Within LDA, monoclinic Sc4Se4TeS (C2/m) (remark: doubtful: it includes the strain energy of another functional's geometry) is found to have an energy of mixing from Sc2Se2Te and Sc2Se2S in the Immm structure of 26.15 meV/atom.